Rh3Fe2Sr (space group P6/mmm) was studied in r2SCAN, where its real permittivity ε′ at 633 nm equals -4.2 and its dielectric loss factor ε″ at 633 nm wavelength equals 29.

Within r2SCAN, In3RuBa (space group Pm-3m) is found to have a real permittivity ε′ at 633 nm of 13 and a dielectric loss factor ε″ at 633 nm wavelength of 19.

InNb6Si (space group Pm-3) was studied in r2SCAN, where its real permittivity ε′ at 633 nm equals 2.1 and its dielectric loss factor ε″ at 633 nm wavelength equals 24.

Ag2Pd5Sb (space group I4/mmm) was studied in r2SCAN, where its real permittivity ε′ at 633 nm equals -8.4 and its dielectric loss factor ε″ at 633 nm wavelength equals 20.

AlGa2La8 (space group C2/m) was studied in r2SCAN, where its real permittivity ε′ at 633 nm equals -8.4 and its dielectric loss factor ε″ at 633 nm wavelength equals 27.

Within r2SCAN, SrMg3Zn (space group P21/m) is found to have a real permittivity ε′ at 633 nm of -18 and a dielectric loss factor ε″ at 633 nm wavelength of 16.

Ru3CoZr4 (space group P4/mmm) was studied in r2SCAN, where its real permittivity ε′ at 633 nm equals 5.9 and its dielectric loss factor ε″ at 633 nm wavelength equals 22.

Sc3C2 (space group R-3m) was studied in r2SCAN+rVV10, where its real permittivity ε′ at 633 nm equals 8.6 and its dielectric loss factor ε″ at 633 nm wavelength equals 13.

Rh2La2Si (space group C2/c) was studied in r2SCAN, where its real permittivity ε′ at 633 nm equals 2.4 and its dielectric loss factor ε″ at 633 nm wavelength equals 21.

Tb3Se4 (space group I-43d) was studied in r2SCAN, where its real permittivity ε′ at 633 nm equals 5.3 and its dielectric loss factor ε″ at 633 nm wavelength equals 3.6.

Within r2SCAN, Zn3Mg3La2Ge3 (space group P-62m) is found to have a real permittivity ε′ at 633 nm of 17 and a dielectric loss factor ε″ at 633 nm wavelength of 34.

AlAu5Pd6 (space group Immm) was studied in r2SCAN, where its real permittivity ε′ at 633 nm equals -8.6 and its dielectric loss factor ε″ at 633 nm wavelength equals 18.

AuAgIrLa2 (space group P4/nmm) was studied in r2SCAN, where its real permittivity ε′ at 633 nm equals -5.9 and its dielectric loss factor ε″ at 633 nm wavelength equals 18.

Within r2SCAN, TlPd2Li (space group I4/mmm) is found to have a real permittivity ε′ at 633 nm of -8.0 and a dielectric loss factor ε″ at 633 nm wavelength of 13.

Ca2AuGa3 (space group Cm) was studied in r2SCAN, where its real permittivity ε′ at 633 nm equals -0.14 and its dielectric loss factor ε″ at 633 nm wavelength equals 23.

Within r2SCAN, Ga3Rh2NiTi3 (space group P-62m) is found to have a real permittivity ε′ at 633 nm of 9.7 and a dielectric loss factor ε″ at 633 nm wavelength of 28.

GaCu2 (space group P-62m) was studied in r2SCAN, where its real permittivity ε′ at 633 nm equals -7.2 and its dielectric loss factor ε″ at 633 nm wavelength equals 18.

YZn2 (space group Imma) was studied in r2SCAN, where its real permittivity ε′ at 633 nm equals -6.2 and its dielectric loss factor ε″ at 633 nm wavelength equals 12.

Lu3Ge4 (space group Cmcm) was studied in r2SCAN, where its real permittivity ε′ at 633 nm equals 3.7 and its dielectric loss factor ε″ at 633 nm wavelength equals 23.

PbAu2Rb2 (space group C2/c) was studied in r2SCAN, where its real permittivity ε′ at 633 nm equals 0.54 and its dielectric loss factor ε″ at 633 nm wavelength equals 13.

Al3PtCa3 (space group C2/m) was studied in r2SCAN, where its real permittivity ε′ at 633 nm equals -8.2 and its dielectric loss factor ε″ at 633 nm wavelength equals 13.

Ta3C2P (space group P6_3/mmc) was studied in r2SCAN, where its real permittivity ε′ at 633 nm equals -9.1 and its dielectric loss factor ε″ at 633 nm wavelength equals 32.

GaY4Se2S (space group P2/m) was studied in r2SCAN, where its real permittivity ε′ at 633 nm equals 0.54 and its dielectric loss factor ε″ at 633 nm wavelength equals 8.6.

R-phase NiTi (space group P-3) was studied in r2SCAN, where its real permittivity ε′ at 633 nm equals 1.8 and its dielectric loss factor ε″ at 633 nm wavelength equals 15.